DFT results

* hydroxylated MgO(111), with 13.1 bridging OH per nm², band of the O-H stretch of OH bonded to three Mg (6 modes per cell) at the reacting site before the step O-H* + HfCl4 → O-HfCl3* + HCl, 0.9 nm² cell: DFT-PBEsol (remark: not checked against measurements; rough, from few k-points) infrared intensity (per cell, summed over both in-plane directions) 0.0 km/mol
* bare (0001) face of ruthenium, reaction Ru(EtCp)(dmpd) → C14H19Ru* + H* (by C-H scission; Ru(EtCp)(dmpd) = (2,4-dimethylpentadienyl)(ethylcyclopentadienyl)ruthenium) at a full inhibitor layer of pyridine (bound by pyridine → pyridine*; 2.5 per nm²), 1.57 nm² surface unit cell, gas-phase pressure of 10 Pa: transition-state theory on r2SCAN+rVV10 (remark: not checked against measurements; with estimated vibrations) Arrhenius activation energy of the reaction from the adsorbed state (250 °C) 1.58 eV, log10 of the prefactor of the reaction from the adsorbed state in s⁻¹ (250 °C) 14.0, log10 of the rate constant of the reaction from the adsorbed state in s⁻¹ (250 °C) -1.2, log10 of the reverse rate constant in s⁻¹ (250 °C) 8.9, log10 of the reaction probability per collision (250 °C) -12.7